crystal; space group; system; functional; result
Y2NiRh; Fm-3m; spin-orbit: if heavy; DFT-r2SCAN; "minimum over directions of the phonon-limited resistivity ρ at 300 K (r2SCAN, with SOC correction if any) 7.84 μΩ-cm; resistivity anisotropy ρ_max/ρ_min (r2SCAN, with any spin-orbit correction) 1.00; phonon-limited resistivity at 77 K from the Ziman formula (r2SCAN, including any spin-orbit correction) 1.54 μΩ-cm; (1/ρ)(dρ/dT) of the phonon-limited resistivity at 300 K in r2SCAN with any SOC correction 0.347 % per K; Drude relaxation time at 300 K (r2SCAN, with any spin-orbit correction) 19.3 fs; plasma frequency (r2SCAN, with any SOC correction) 5.69 eV"
ordered Sr0.5Ca0.5NiH3; Fm-3m, No. 225; spin-orbit: if heavy; DFT-r2SCAN; "minimum over directions of the phonon-limited resistivity ρ at 300 K (r2SCAN, with SOC correction if any) 4.54 μΩ-cm; resistivity anisotropy ρ_max/ρ_min (r2SCAN, with any spin-orbit correction) 1.00; phonon-limited resistivity at 77 K from the Ziman formula (r2SCAN, including any spin-orbit correction) 0.18 μΩ-cm; phonon-limited (1/ρ)(dρ/dT) at T = 300 K 0.737 % per K; Drude relaxation time at 300 K (r2SCAN, with any spin-orbit correction) 42.4 fs; plasma frequency (r2SCAN, with any SOC correction) 5.04 eV"
Al3Rh; P63/mmc, No. 194; -; DFT-r2SCAN; minimum over directions of the phonon-limited resistivity ρ at 300 K (r2SCAN, with SOC correction if any) 14.07 μΩ-cm
Ti3B4N; R-3m, No. 166; spin-orbit: if heavy; DFT-r2SCAN; "minimum over directions of the phonon-limited resistivity ρ at 300 K (r2SCAN, with SOC correction if any) 17.80 μΩ-cm; resistivity anisotropy ρ_max/ρ_min (r2SCAN, with any spin-orbit correction) 1.37; phonon-limited resistivity at 77 K from the Ziman formula (r2SCAN, including any spin-orbit correction) 1.06 μΩ-cm; phonon-limited (1/ρ)(dρ/dT) at T = 300 K 0.483 % per K; Drude relaxation time at 300 K (r2SCAN, with any spin-orbit correction) 10.1 fs; plasma frequency (r2SCAN, with any SOC correction) 4.73 eV"